cubic PbSe (100)/orthorhombic PbZrO3 (001) heterointerface / r2SCAN+rVV10 with HSE06 band edges / valence offset (film less substrate): 1.98 eV / conduction offset (film less substrate): -1.24 eV
tetragonal SnO2 (100)/cubic ZnSe (110) heterointerface / r2SCAN+rVV10 with HSE06 band edges / valence offset (film less substrate): -2.29 eV / conduction offset (film less substrate): -1.78 eV
Pnnm FeP2(101) on Fd-3m Si(100) / r2SCAN+rVV10 / work of separation: 2.58 J/m² / shortest distance across: 2.33 Å / interface dipole: -0.110 eV
SrSnO3/SrZrO3 interface on SrSnO3(001) / a dielectric-dependent hybrid + SOC (remark: this method failed a lab check: barrier for electrons) / electron barrier from the first layer into the second: 1.73 eV
WS2/In2Se3-up bilayer / HSE06 with r2SCAN's spin-orbit shift / calculated lower sheet's gap: 1.50 eV / calculated upper sheet's gap: 2.04 eV
hexagonal BN (0001)/orthorhombic GeF2 (101) / r2SCAN+rVV10 / work of separation: 0.220 J/m² / shortest distance across: 3.20 Å / interface dipole: -0.119 eV
orthorhombic Ca2Si (001)/rock-salt KF (100) / r2SCAN+rVV10 / work of separation: 0.415 J/m² / shortest distance across: 2.32 Å / interface dipole: 2.76 eV
rhombohedral Sb2Te3 (0001)/rock-salt MgO (100) / r2SCAN+rVV10 / work of separation: 0.324 J/m² / shortest distance across: 3.41 Å / interface dipole: 0.0757 eV
Mo on BP(001) / DFT-r2SCAN / interface energy: 1.15 J/m²
fcc Al (110)/tetragonal Bi2O2Se (103) / r2SCAN+rVV10 (remark: this method failed a lab check: work of separation) / work of separation: 1.26 J/m²
defect chalcopyrite ZnIn2Se4 (100)/cubic KMnF3 (100) / r2SCAN+rVV10 / work of separation: 0.249 J/m² / shortest distance across: 2.72 Å / interface dipole: 0.178 eV
tetragonal Sn (100)/orthorhombic MoP2 (010), lattice match 2 / r2SCAN+rVV10 / work of separation: 1.04 J/m² / shortest distance across: 2.63 Å / contact potential: -0.902 eV